Q: What does rev-vdW-DF2 give for the reaction RhCl(CO)2* → Rh(CO)2* + Cl* on Rh(211) precovered with 7.5 NH per nm² (1.07 nm² cell) (remark: this method missed its lab check on clean surfaces' barriers; the layer rearranges into a higher form than its reference, and a lower one may exist; an adsorbed state may be short-lived)?
A: The activation barrier from the adsorbed reactant is 0.01 eV.

Task: estimate the r2SCAN+rVV10//rev-vdW-DF2 result for the reaction Ta(NH3)F5* → TaF5* + NH3* on N-terminated ε-TaN(10-11) (remark: the same calculation in rev-vdW-DF2 missed its lab check).
Answer: activation barrier from the adsorbed reactant 0.95 eV

Q: What does RPBE//rev-vdW-DF2 give for Hf(NH3)F3* dissociation to Hf(NH3)F2* + F* on the HfN(100) surface exposing both Hf and N?
A: The activation barrier from the adsorbed reactant is 0.72 eV.

Q: What does RPBE//rev-vdW-DF2 give for the reaction Ru(acac)3* → Ru(CH3C(O)CHC(CH2)O)(acac)2* + H* on Ru(0001) predosed with 5.0 CH3 per nm² (1.59 nm² cell, acac: acetylacetonate) (remark: the reactant is unbound in this method, so this means little)?
A: The activation barrier from the adsorbed reactant is 0.31 eV.

Task: estimate the rev-vdW-DF2 result for Al–ligand bond cleavage in adsorbed Al(N(CH3)2)3Cl yielding surface-bound Al(N(CH3)2)2Cl and N(CH3)2 fragments on Al-terminated NiAl(100) (remark: this method missed its lab check).
Answer: activation barrier from the adsorbed reactant 0.69 eV

Task: estimate the optB88-vdW//rev-vdW-DF2 result for the reaction CHNH* → CH* + NH* on Al/Cu-terminated η2-CuAl(001) (axes b < c < a) (remark: the same calculation in rev-vdW-DF2 missed its lab check).
Answer: activation barrier from the adsorbed reactant 1.51 eV

Q: What does optB88-vdW//rev-vdW-DF2 give for the reaction AlCpI2* → AlCpI* + I* on Al/Co-terminated CoAl(110) (remark: the same calculation in rev-vdW-DF2 missed its lab check; a bond is so stretched that an adsorbate may be little more than its pieces; an adsorbate's ring lies on the surface, and has nearly left its metal; close to its periodic image, so may depend on the cell's size)?
A: The activation barrier from the adsorbed reactant is 0.37 eV.

Task: estimate the RPBE//rev-vdW-DF2 result for *HCHO → *CH2 + *O on CH2CHCH2*-precovered Ir(111), 2.9 CH2CHCH2* nm⁻² (surface cell area 1.03 nm²).
Answer: activation barrier from the adsorbed reactant 1.08 eV, reverse activation barrier from the separately adsorbed products 1.30 eV and energy of the transition state less that on the clean surface, both relative to the gas 0.45 eV

Q: What does r2SCAN+rVV10//rev-vdW-DF2 give for Ru(CO)5(a) → Ru(CO)4(a) + CO(a) on Al-terminated RuAl(100) with 6.2 adsorbed CH3 per nm² (surface cell area 1.61 nm²) (remark: the same calculation in rev-vdW-DF2 missed its lab check on clean surfaces' barriers)?
A: The activation barrier from the adsorbed reactant is 0.93 eV, the energy of the transition state relative to the gas-phase reactant is -0.14 eV and the energy of the transition state less that on the clean surface, both relative to the gas is 1.66 eV.

Q: What does r2SCAN+rVV10//rev-vdW-DF2 give for the reaction cyclo[C(CHC)CCHCHCH]* → cyclo[CCCHCHCH]* + CHC* on Al-terminated Ni2Al3(10-11) (remark: the same calculation in rev-vdW-DF2 missed its lab check)?
A: The activation barrier from the adsorbed reactant is 1.61 eV.

Q: What does RPBE//rev-vdW-DF2 give for the reaction cyclo[CH2CH2CH2CH2CH2]* → cyclo[CH2CH2CH2CH2CH]* + H* on Si/Ti-terminated C54-TiSi2(131) (axes a < b < c) (remark: the reactant is unbound in this method, so this means little)?
A: The activation barrier from the adsorbed reactant is 0.94 eV.

Q: What does optB88-vdW//rev-vdW-DF2 give for MoO2I2* → MoOI2* + O* on Mo(110) precovered with 10.7 H/nm² (surface cell area 1.12 nm²) (remark: the same calculation in rev-vdW-DF2 missed its lab check on clean surfaces' barriers; it may split as it lands)?
A: The activation barrier from the adsorbed reactant is 0.23 eV.

Task: estimate the optB88-vdW//rev-vdW-DF2 result for the surface reaction CCHCH2CHC_ads → CCHCHCHC_ads + H_ads on single-crystal Pt(111) (remark: the same calculation in rev-vdW-DF2 missed its lab check).
Answer: activation barrier from the adsorbed reactant 1.19 eV

Q: What does optB88-vdW//rev-vdW-DF2 give for the dissociation SiH3N(CH3)2* → N(CH3)2* + SiH3* on the Si-terminated RhSi(011) surface (MnP structure, axis setting b < a < c) precovered with 12.6 Si atoms per nm² (surface cell area 1.58 nm²) (remark: the same calculation in rev-vdW-DF2 missed its lab check on clean surfaces' barriers; the surface itself rearranges; the search may have missed a lower arrangement of the layer; DFT didn't follow the whole path)?
A: The activation barrier from the adsorbed reactant is 0.38 eV, the reverse activation barrier from the separately adsorbed products is 0.93 eV and the energy of the transition state relative to the gas-phase reactant is -0.48 eV.

Task: estimate the optB88-vdW//rev-vdW-DF2 result for the elementary step Si2H6* → SiH3SiH2* + H* on the Si termination of TaSi2(10-12) at 15.7 nm⁻² F precoverage (surface cell area 1.53 nm²) (remark: the same calculation in rev-vdW-DF2 missed its lab check on clean surfaces' barriers; the surface itself rearranges; the layer rearranges into a lower form than its reference; it may split as it lands; the layer has a lower arrangement that the search missed; counts from the reactant's rearranged layer; the search may have missed a lower arrangement of the layer; may include a further rebuilding of the surface).
Answer: activation barrier from the adsorbed reactant 0.85 eV

Task: estimate the rev-vdW-DF2 result for the reaction Cu(hfac)(cod)* → Cu(cyclo[CCH2CH2CHCHCH2CH2CH])(hfac)* + H* on Al-terminated θ-CuAl2(001) (cod: 1,5-cyclooctadiene, hfac: hexafluoroacetylacetonate) (remark: this method missed its lab check; a bond is so stretched that an adsorbate may be little more than its pieces; a lower path, on which other bonds change too, may exist; it probably has a faster way to split).
Answer: activation barrier from the adsorbed reactant 1.46 eV

Task: estimate the optB88-vdW//rev-vdW-DF2 result for the elementary step Al(CH3CH(CH2)CH3)Cl2* → AlCl2* + CH3CH(CH2)CH3* on Al-terminated D0_23 ZrAl3(110) (remark: the same calculation in rev-vdW-DF2 missed its lab check).
Answer: activation barrier from the adsorbed reactant 0.49 eV and energy of the transition state relative to the gas-phase reactant -1.63 eV

Task: estimate the rev-vdW-DF2 result for the reaction SiCl2N(CH3)2* → N(CH3)2* + SiCl2* on Si-terminated HfSi(210) (axes b < c < a) (remark: this method missed its lab check).
Answer: activation barrier from the adsorbed reactant 0.72 eV

Q: What does RPBE//rev-vdW-DF2 give for CH2N* dissociation to HCN* + H* on the Ti5Si3(0001) surface exposing both Si and Ti (remark: the program warned about an electronic state)?
A: The activation barrier from the adsorbed reactant is 0.59 eV.

Q: What does rev-vdW-DF2 give for the decomposition of Co(CO)3(NO)* to Co(CO)3* + NO* on I-covered Co/Si-terminated CoSi(100) at 4.3 I/nm² (surface cell area 1.17 nm²) (remark: this method missed its lab check on clean surfaces' barriers; the surface itself rearranges; an adsorbed state may be short-lived)?
A: The activation barrier from the adsorbed reactant is 0.54 eV.